First-principles data

* 2×1-reconstructed (100) face of silicon with one hydrogen atom chemisorbed on every dimer atom, band of the symmetric C-H stretch of CH3 bonded to C (one mode per cell) at the reacting site after the step Si-H* + Si(nPr)Cl3 → Si-Si(nPr)Cl2* + HCl, 1.2 nm² cell: PBEsol (remark: the product may have lower forms) bond length averaged over the stretching bonds 1.104 Å
* hydroxylated α-cristobalite SiO2(101) (single silanols, 4.9 OH/nm²), band of the O-H stretch of hydrogen-bonded OH bonded to Si (the higher in wavenumber of 2 such; one mode per cell) at the reacting site after the step Hf-O-H* + SiCl4 → Hf-O-SiCl3* + HCl (earlier: HfCl4 binds at O-H and loses Cl as HCl, then H2O replaces the grafted group's Cl with OH, releasing HCl (three times)), 1.6 nm² cell: PBEsol (remark: the product may have lower forms) bond length averaged over the stretching bonds 0.999 Å